DFT results

BeB2O4 [I-42d], interstitial Na | r2SCAN, against HSE06's band edges | defect's donor level, below the conduction-band bottom: 5.09 eV | defect's acceptor level, above the valence-band top: 4.49 eV | defect's deepest level, from the nearer band edge: 4.49 eV
SbSi2As9Te3Se3 [R3, rhombohedral], H_i | r2SCAN+rVV10, against HSE06's band edges (remark: relaxed again to a c axis 7% shorter than its try's) | defect's donor level, below the conduction-band bottom: 0.63 eV | defect's acceptor level, above the valence-band top: 0.43 eV | defect's deepest level, from the nearer band edge: 0.43 eV | formation energy of interstitial H⁺ at the valence-band top, from H2 gas: 0.74 eV
CuSiAsS [R3m, rhombohedral], H_i | r2SCAN, against HSE06's band edges | defect's donor level, below the conduction-band bottom: 0.56 eV | defect's acceptor level, above the valence-band top: 0.44 eV | defect's deepest level, from the nearer band edge: 0.44 eV | formation energy of interstitial H⁺ at the valence-band top: 1.43 eV
HgBe4Te5 [I-4, tetragonal], H_i | r2SCAN+rVV10, against HSE06's band edges | defect's donor level, below the conduction-band bottom: 1.67 eV | defect's acceptor level, above the valence-band top: 0.87 eV | defect's deepest level, from the nearer band edge: 0.87 eV | formation energy of interstitial H⁺ at the valence-band top: 1.26 eV
Cu2SiSe3 [Cc], interstitial H | r2SCAN, against HSE06's band edges | defect's donor level, below the conduction-band bottom: 0.95 eV | defect's acceptor level, above the valence-band top: 0.45 eV | defect's deepest level, from the nearer band edge: 0.45 eV | formation energy of interstitial H⁺ at the valence-band top: 1.23 eV
GaSbO3 [R-3], N on O's site | r2SCAN+rVV10, against HSE06's band edges | defect's donor level, below the conduction-band bottom: 3.73 eV | defect's acceptor level, above the valence-band top: 1.63 eV | depth of N's deepest level: 1.63 eV
Hf3TiSi4O16 [P-4m2, tetragonal], H_i | r2SCAN, against HSE06's band edges | defect's donor level, below the conduction-band bottom: 1.01 eV | defect's deepest level, from the nearer band edge: 1.01 eV | formation energy of interstitial H⁺ at the valence-band top, from H2 gas: -2.01 eV
BaSiSe3 [Pnma, orthorhombic], Ag_Ba | r2SCAN, against HSE06's band edges | defect's donor level, below the conduction-band bottom: 2.45 eV | Ag's acceptor level above the valence-band top: 0.41 eV
MgCdBe2S4 [C222_1, orthorhombic], P_S | r2SCAN, against HSE06's band edges | defect's donor level, below the conduction-band bottom: 2.69 eV | defect's deepest level, from the nearer band edge: 1.62 eV | defect's acceptor level, above the valence-band top: 1.62 eV | defect's classical barrier to capture: 1.88 eV | peak energy of the acceptor's emission: 1.91 eV
Cu2CdGeSe3S [Cm, monoclinic], Ni_Cu | r2SCAN, against HSE06's band edges | defect's donor level, below the conduction-band bottom: 0.42 eV | defect's deepest level, from the nearer band edge: 0.42 eV | defect's classical barrier to capture: 0.54 eV | peak energy of the acceptor's emission: 0.49 eV
Li2CaSn2Te4 [R-3m], interstitial H | r2SCAN, against HSE06's band edges | defect's donor level, below the conduction-band bottom: 1.13 eV | defect's acceptor level, above the valence-band top: 0.45 eV | defect's deepest level, from the nearer band edge: 0.45 eV | formation energy of interstitial H⁺ at the valence-band top, from H2 gas: 1.47 eV
Cu2ZnSiSe4 [P-42m, tetragonal], H_i | r2SCAN, against HSE06's band edges | defect's donor level, below the conduction-band bottom: 0.45 eV | defect's acceptor level, above the valence-band top: 0.72 eV | defect's deepest level, from the nearer band edge: 0.45 eV | formation energy of interstitial H⁺ at the valence-band top, from H2 gas: 1.19 eV
Li2SrSn2Te4 [R-3m, rhombohedral], H_i | r2SCAN, against HSE06's band edges | defect's donor level, below the conduction-band bottom: 1.10 eV | defect's acceptor level, above the valence-band top: 0.56 eV | defect's deepest level, from the nearer band edge: 0.56 eV | formation energy of interstitial H⁺ at the valence-band top: 1.16 eV
orthorhombic BaNb2O6 [C222_1, orthorhombic], F_i | r2SCAN, against HSE06's band edges | defect's donor level, below the conduction-band bottom: 2.50 eV | defect's deepest level, from the nearer band edge: 1.94 eV | defect's acceptor level, above the valence-band top: 1.94 eV
Se8S [C2], interstitial H | r2SCAN+rVV10, against HSE06's band edges | defect's donor level, below the conduction-band bottom: 0.87 eV | defect's acceptor level, above the valence-band top: 0.85 eV | defect's deepest level, from the nearer band edge: 0.85 eV | formation energy of interstitial H⁺ at the valence-band top: 0.83 eV
Hg2SnSe4 [I-4], interstitial H | a hydrogen-like model (on r2SCAN+rVV10's band mass) (remark: a hydrogen-like estimate) | defect's donor level, below the conduction-band bottom: 0.00 eV | defect's deepest level, from the nearer band edge: 0.00 eV
CuZn2GaTe4 [Pc, monoclinic], H_i | r2SCAN, against HSE06's band edges | defect's donor level, below the conduction-band bottom: 0.90 eV | defect's acceptor level, above the valence-band top: 0.67 eV | defect's deepest level, from the nearer band edge: 0.67 eV | formation energy of interstitial H⁺ at the valence-band top: 1.29 eV
Cs2CaSnI6 [P21/c], interstitial H | r2SCAN+rVV10, against HSE06's band edges | defect's donor level, below the conduction-band bottom: 1.24 eV | defect's acceptor level, above the valence-band top: 0.52 eV | defect's deepest level, from the nearer band edge: 0.52 eV
Be2Si2C3 [P-4m2, tetragonal], H_i | a hydrogen-like model (on r2SCAN's band mass) (remark: a hydrogen-like estimate) | defect's donor level, below the conduction-band bottom: 0.03 eV | defect's deepest level, from the nearer band edge: 0.03 eV
Ga3AlSbAs3 [Pmm2, orthorhombic], H_i | r2SCAN, against HSE06's band edges | defect's donor level, below the conduction-band bottom: 0.65 eV | defect's acceptor level, above the valence-band top: 0.43 eV | defect's deepest level, from the nearer band edge: 0.43 eV | formation energy of interstitial H⁺ at the valence-band top: 1.60 eV
CuHgBeAlTe4 [I-4, tetragonal], H_i | r2SCAN+rVV10, against HSE06's band edges | defect's donor level, below the conduction-band bottom: 1.16 eV | defect's acceptor level, above the valence-band top: 0.70 eV | defect's deepest level, from the nearer band edge: 0.70 eV | formation energy of interstitial H⁺ at the valence-band top: 1.19 eV
Na6Mg2Al2HfSnO12 [C2, monoclinic], F_O | r2SCAN, against HSE06's band edges | defect's donor level, below the conduction-band bottom: 0.52 eV | defect's deepest level, from the nearer band edge: 0.52 eV
Hf2GeSiO8 [C2/m], interstitial Ag | r2SCAN, against HSE06's band edges | defect's donor level, below the conduction-band bottom: 2.52 eV | defect's deepest level, from the nearer band edge: 2.52 eV | defect's acceptor level, above the valence-band top: 4.22 eV
Ba3PtZrSe2S4 [Cc], Na on Ba's site | r2SCAN, against HSE06's band edges | defect's donor level, below the conduction-band bottom: 1.85 eV | defect's acceptor level, above the valence-band top: 0.51 eV | defect's deepest level, from the nearer band edge: 0.51 eV | peak of the defect's emission: 1.46 eV | defect's classical barrier to capture: 1.08 eV
A-type La2O3, N_O | r2SCAN, against HSE06's band edges | defect's donor level, below the conduction-band bottom: 3.54 eV | depth of N's deepest level: 2.30 eV | defect's acceptor level, above the valence-band top: 2.30 eV
LiMg2AlTe4 [I-42m, tetragonal], Sb_Te | r2SCAN+rVV10, against HSE06's band edges | defect's donor level, below the conduction-band bottom: 2.61 eV | dopant acceptor level above the valence-band top: 1.37 eV | defect's deepest level, from the nearer band edge: 1.37 eV
CuTaW3Mo3S14 [R3, rhombohedral], H_i | r2SCAN+rVV10, against HSE06's band edges | defect's donor level, below the conduction-band bottom: 0.54 eV | defect's acceptor level, above the valence-band top: 0.98 eV | defect's deepest level, from the nearer band edge: 0.54 eV | formation energy of interstitial H⁺ at the valence-band top: 1.25 eV
chalcopyrite AgAlS2, Mg_Al | r2SCAN, against HSE06's band edges | defect's donor level, below the conduction-band bottom: 2.99 eV | defect's acceptor level, above the valence-band top: 0.26 eV | defect's deepest level, from the nearer band edge: 0.26 eV
SrAgVO4 [P2_1/c, monoclinic], Hg_Ag | r2SCAN, against HSE06's band edges | defect's donor level, below the conduction-band bottom: 1.92 eV | defect's acceptor level, above the valence-band top: 2.19 eV | defect's deepest level, from the nearer band edge: 1.92 eV
wurtzite GaAs, H_i | r2SCAN, against HSE06's band edges | defect's donor level, below the conduction-band bottom: 0.68 eV | defect's acceptor level, above the valence-band top: 0.66 eV | defect's deepest level, from the nearer band edge: 0.66 eV | formation energy of interstitial H⁺ at the valence-band top: 1.60 eV
CuBe2InTe4 [I-42m], interstitial H | r2SCAN, against HSE06's band edges | defect's donor level, below the conduction-band bottom: 1.00 eV | defect's acceptor level, above the valence-band top: 0.56 eV | defect's deepest level, from the nearer band edge: 0.56 eV | formation energy of interstitial H⁺ at the valence-band top: 1.46 eV
KBaVO4 [Pnma], Ba on K's site | r2SCAN, against HSE06's band edges | defect's donor level, below the conduction-band bottom: 1.41 eV | defect's deepest level, from the nearer band edge: 1.41 eV